Computed values

Calculations on La2GaTe in Cmcm with DFT (PBEsol) yield a lowest zone-center optical phonon frequency (negative if imaginary) of 34.18 cm^-1.

With SevenNet-l3i5 (machine-learned potential), we obtain for In7P6Sb in R3m an atomic volume of 27.7 Å³ per atom.

Calculations on NbRhCo4 in F-43m with DFT-LDA (remark: doubtful: it includes the strain energy of another functional's geometry) yield a formation energy from the elements of -0.17 eV atom⁻¹.

Calculations on MoAl7 in P2/m with DFT (PBEsol) yield a bulk modulus B0 of 108 GPa.